First-principles data

crystal & space group & case & functional & remark & result \\
\hline
Si(100)-2×1 fully covered by Br-Si-Si-Br dimers & - & one impact of a neutral 15 eV Ar atom, perpendicular impact 0.1 Å from the middle of the biggest gap between the top atoms, trajectory 1.90 Å from Si 1.2 Å under the top and 0.15 Å from Si 2.5 Å under the top, substrate T = 0 K & r2SCAN molecular dynamics & not checked against measurements; one trajectory, not a mean & exit angle of the reflected Ar (from the normal) 4 degrees; scattering angle of the reflected Ar (from its incident direction) 176 degrees \\
α-aluminum(III) oxide & R-3c & Si_Al–C_Al complex, charge -1, spin 1/2, about C1 symmetry, nucleus: Si with 3 O at 1.61 to 1.63 Å and 1 C at 1.79 Å, part of the defect, 1.79 Å from the atom with the most spin & PBEsol on HSE06 geometries & the isotropic part lacks core polarization & isotropic ²⁹Si hyperfine coupling a 2.30 MHz; axial ²⁹Si hyperfine coupling b (A∥ = a + 2b) -2.83 MHz \\
baddeleyite-type hafnium(IV) oxide & - & Cu_i–Al_Hf complex, charge -1, spin 1/2, about C1 symmetry, nucleus: Hf with 7 O at 2.08 to 2.28 Å and 1 Cu at 2.60 Å, 2.6 Å from the atom with the most spin & r2SCAN on HSE06 geometries & hardly checked against measurements for such a metal; this charge is never the stable one; the orbital term is left out, and may be large; the isotropic part lacks core polarization & isotropic ¹⁷⁷Hf hyperfine coupling a 26.4 MHz; axial ¹⁷⁷Hf hyperfine coupling b (A∥ = a + 2b) 7.49 MHz \\
(10-10) surface of GaN, capped with one F per top-layer Ga and one H per top-layer N, after removal of 3.0 N per nm² with 3 F put in place of each & - & lateral cell area of 0.99 nm² & r2SCAN+rVV10 & a rebuilt layer, which a real surface needn't reach & mean Bader charge (added F bonded to 2 Ga) -0.75 e; mean F-Ga bond length (added F bonded to 2 Ga) 1.956 Å \\
one rhenium atom on free-standing monolayer 1H-WS2 with a vacancy of one tungsten and three of its sulfur neighbours (cut from the upper face) & - & - & rev-vdW-DF2 on r2SCAN+rVV10 geometries & the same calculation in r2SCAN+rVV10 missed its lab check & binding energy (at its deepest site, against the free atom, positive if bound) 8.74 eV; energy relative to an adatom on the pristine sheet (at its deepest site) -7.39 eV \\
elemental ruthenium (Ru) & P6_3/mmc & random substitution of ruthenium by fluorine, 3.1 defects per 100 lattice sites & r2SCAN on PBEsol geometries & many defects may have changed form on relaxing & density of states at the Fermi level 0.79 states/(eV atom) \\
bare Ag(111) surface & - & ordered monolayer of the carboxylic acid C13H10O2 (R-COOH → RCOO* + ½ H2, R = biphenyl-4-yl), packing density 3.47 molecules/nm², 1 per supercell & r2SCAN+rVV10 on rev-vdW-DF2 geometries & not checked against measurements & reaction energy per molecule (from the uncoated surface and the gas, negative if favourable) -1.12 eV; work function of the uncoated surface 4.51 eV \\
a-In–Ga–Zn–O with cation ratio In:Ga:Zn = 1:2:1 & - & O atom (neighbours Ga at 1.87 Å (which has 4 O), Zn at 1.92 Å (4 O), Zn at 1.97 Å (4 O), Zn at 2.06 Å (4 O)), quenched sample no. 7, free of defects & r2SCAN ΔSCF & not checked against measurements; a learned potential made the glass & core-level O 1s binding-energy shift (relative to its element's mean in the defect-free film) 0.83 eV \\